{"compound": "TiNbMoAl2 intermetallic", "space_group": "P-1, #2", "system": "-1% strain applied along the [001] axis", "method": "r2SCAN", "volume [Å³ per atom]": 16.1}
{"compound": "manganese ruthenium gallium nitride Mn2RuGaN", "space_group": "P4/mmm, #123", "method": "PBEsol+DMFT", "largest lasting moment of a d shell in the paramagnet [μB]": 1.791, "largest instantaneous moment of a d shell [μB]": 2.552, "mass enhancement of the quasiparticles": 4.155}
{"compound": "Gd2Pd6In", "space_group": "P-3m1", "method": "PBEsol", "spin polarisation near the Fermi level [%]": -3.26, "largest spin moment on one atom [μB]": 6.974}
{"compound": "titanium tungsten boride Ti2WB2", "space_group": "P4/mbm, #127", "method": "rev-vdW-DF2", "remark": "doubtful: it includes the strain energy of another functional's geometry", "energy of formation [eV per atom]": -0.68}
{"compound": "GaBr2I", "space_group": "C2/m", "system": "on the lattice of ScBr2I", "method": "r²SCAN+D3(BJ)", "calculated smallest direct gap [eV]": 2.262}
{"compound": "Fe2Co2Cu5Au3 intermetallic", "space_group": "Cm, #8", "method": "optB88-vdW", "density of states within about 0.4 eV of the Fermi level [states/eV per atom]": 0.632, "spin polarisation near the Fermi level [%]": -52.13, "largest spin moment on one atom [μB]": 2.746}
{"compound": "GeH4", "space_group": "C2/c, #15", "system": "at 2 GPa", "method": "G0W0+BSE", "binding energy of the lowest direct exciton [eV]": 0.752, "energy of the lowest bright exciton [eV]": 7.942, "refractive index at 589 nm with excitons": 1.799}
{"compound": "Mo5W4Al intermetallic", "space_group": "P4/mmm, #123", "system": "at the lattice parameters of Ta5W4Al", "method": "PBEsol", "density of states within about 0.2 eV of the Fermi level [states/eV per atom]": 0.774, "shear modulus (Hill average) [GPa]": 87.31, "Young's modulus (Hill average) [GPa]": 227.6, "elastic constant C11 [GPa]": 341.0, "elastic constant C12 [GPa]": 117.4, "elastic constant C13 [GPa]": 131.7}